Calculated properties

Within r²SCAN, TaRbB₂O₆ (Pmn2₁, orthorhombic) is found to have a nearest neighbours (B–O) of 1.35 Å, a nearest neighbours (Ta–O) of 1.85 Å and a nearest neighbours (Rb–O) of 2.99 Å.
Within r²SCAN, Ga₈Co₄La (I4/mmm, tetragonal) is found to have a nearest neighbours (Co–Co) of 2.53 Å, a nearest neighbours (Co–Ga) of 2.54 Å and a nearest neighbours (La–Ga) of 3.04 Å.
Tl₂Na₂Se₃ (C2/m, monoclinic) was studied in r2SCAN+rVV10, where its nearest neighbours (Tl–Se) equals 2.76 Å and its nearest neighbours (Na–Se) equals 2.96 Å.
RbTlAgCl3 (P21/m) was studied in r2SCAN+rVV10, where its nearest neighbours (Ag–Cl) equals 2.54 Å, its nearest neighbours (Tl–Cl) equals 3.04 Å and its nearest neighbours (Rb–Cl) equals 3.19 Å.
V12NiSi3 (Pmmm) was studied in r²SCAN, where its nearest neighbours (V–V) equals 2.20 Å, its nearest neighbours (V–Ni) equals 2.58 Å and its nearest neighbours (V–Si) equals 2.58 Å.
Within r²SCAN, InCo₄Y (F4̄3m, cubic) is found to have a nearest neighbours (Co–Co) of 2.49 Å, a nearest neighbours (Co–In) of 2.94 Å and a nearest neighbours (Y–Co) of 2.94 Å.
Within r²SCAN, Sc5Zr (Cm) is found to have a nearest neighbours (Sc–Sc) of 3.18 Å and a nearest neighbours (Sc–Zr) of 3.19 Å.
Within r2SCAN+rVV10, SrBi3O4I3 (I4mm) is found to have a nearest neighbours (Bi–O) of 2.21 Å, a nearest neighbours (Sr–O) of 2.48 Å, a nearest neighbours (Bi–I) of 3.32 Å and a nearest neighbours (Sr–I) of 3.40 Å.
Within r²SCAN, Au₆Sc₂Y (C2/m, monoclinic) is found to have a nearest neighbours (Au–Au) of 2.87 Å, a nearest neighbours (Y–Au) of 2.90 Å and a nearest neighbours (Sc–Au) of 2.91 Å.
Within r2SCAN+rVV10, SrAg2AlSe4 (I222) is found to have a nearest neighbours (Al–Se) of 2.38 Å, a nearest neighbours (Ag–Se) of 2.57 Å and a nearest neighbours (Sr–Se) of 3.25 Å.
Within r²SCAN, Pd5Cu2Ag (I4/mmm) is found to have a nearest neighbours (Cu–Ag) of 2.71 Å, a nearest neighbours (Pd–Cu) of 2.71 Å and a nearest neighbours (Pd–Pd) of 2.71 Å.
Within r²SCAN, GaPd₂Y (R3̄m, rhombohedral) is found to have a nearest neighbours (Pd–Ga) of 2.62 Å and a nearest neighbours (Y–Pd) of 2.89 Å.
In₂MgLa₂ (P4/mbm, tetragonal) was studied in r²SCAN, where its nearest neighbours (In–In) equals 3.02 Å, its nearest neighbours (Mg–In) equals 3.08 Å and its nearest neighbours (La–In) equals 3.33 Å.
Within r2SCAN+rVV10, C₁₃H₁₂N₂O₂ (Cc, monoclinic) is found to have a nearest neighbours (H–O) of 1.02 Å, a nearest neighbours (C–H) of 1.08 Å, a nearest neighbours (C–O) of 1.22 Å, a nearest neighbours (C–N) of 1.34 Å and a nearest neighbours (C–C) of 1.38 Å.
SrBaNH (R3m, rhombohedral) was studied in r²SCAN, where its nearest neighbours (Sr–N) equals 2.64 Å, its nearest neighbours (Ba–N) equals 2.68 Å and its nearest neighbours (Sr–H) equals 2.77 Å.
Within r²SCAN, InIrCoSc (F4̄3m, cubic) is found to have a nearest neighbours (Co–In) of 2.76 Å, a nearest neighbours (Sc–Co) of 2.76 Å and a nearest neighbours (Sc–Ir) of 2.76 Å.
Within r²SCAN, U₃Cs₂Po₂O₁₄ (P1̄, triclinic) is found to have a nearest neighbours (U–O) of 1.82 Å, a nearest neighbours (Po–O) of 2.00 Å and a nearest neighbours (Cs–O) of 2.96 Å.
Within r²SCAN, Y2NiCu2 (C2/m) is found to have a nearest neighbours (Ni–Cu) of 2.38 Å, a nearest neighbours (Y–Ni) of 2.82 Å and a nearest neighbours (Y–Cu) of 2.88 Å.
Mg2NiSn2 (C2/m) was studied in r²SCAN, where its nearest neighbours (Ni–Sn) equals 2.56 Å and its nearest neighbours (Mg–Ni) equals 2.78 Å.
Within r²SCAN, Lu₅Ge₃ (P6₃/mcm, hexagonal) is found to have a nearest neighbours (Lu–Ge) of 2.83 Å.
Ga₆Rh₅ (Immm, orthorhombic) was studied in r²SCAN, where its nearest neighbours (Rh–Ga) equals 2.54 Å.
ScFeO₃ (P6₃/mmc, hexagonal) was studied in r2SCAN+U, where its nearest neighbours (Fe–O) equals 1.91 Å and its nearest neighbours (Sc–O) equals 2.15 Å.
Y6Mg23S (Fm-3m) was studied in r²SCAN, where its nearest neighbours (Y–S) equals 2.78 Å and its nearest neighbours (Mg–Mg) equals 2.91 Å.
Al₆Ga₁₂V (R3̄, rhombohedral) was studied in r²SCAN, where its nearest neighbours (Ga–Al) equals 2.59 Å and its nearest neighbours (V–Ga) equals 2.72 Å.
Within r²SCAN, AgPd₂Ta (P4/mmm, tetragonal) is found to have a nearest neighbours (Ta–Pd) of 2.77 Å and a nearest neighbours (Ag–Ag) of 2.87 Å.
Within r²SCAN, U₂CrLi₃S₆ (P1̄, triclinic) is found to have a nearest neighbours (Cr–S) of 2.51 Å, a nearest neighbours (Li–S) of 2.57 Å and a nearest neighbours (U–S) of 2.71 Å.
Zn₂IrV (F4̄3m, cubic) was studied in r²SCAN, where its nearest neighbours (Ir–Zn) equals 2.60 Å and its nearest neighbours (V–Zn) equals 2.60 Å.
Within r²SCAN, Ga₇Cu₅Mg (Imm2, orthorhombic) is found to have a nearest neighbours (Cu–Ga) of 2.50 Å, a nearest neighbours (Cu–Cu) of 2.53 Å, a nearest neighbours (Ga–Ga) of 2.55 Å and a nearest neighbours (Mg–Ga) of 2.80 Å.
AlRhY (Pnma, orthorhombic) was studied in r²SCAN, where its nearest neighbours (Rh–Al) equals 2.59 Å and its nearest neighbours (Y–Rh) equals 2.73 Å.
ordered TlI₀.₄Cl₀.₆ (C2/m, monoclinic) was studied in r2SCAN+rVV10, where its nearest neighbours (Tl–Cl) equals 3.05 Å and its nearest neighbours (Tl–I) equals 3.49 Å.
Within r²SCAN, PdIr₃Ca₂As₄ (P4̄m2, tetragonal) is found to have a nearest neighbours (Ir–As) of 2.41 Å, a nearest neighbours (Pd–As) of 2.54 Å and a nearest neighbours (Ca–As) of 3.20 Å.
Within r2SCAN+rVV10, RhNd₄Br₅ (C2/m, monoclinic) is found to have a nearest neighbours (Nd–Rh) of 2.76 Å and a nearest neighbours (Nd–Br) of 2.99 Å.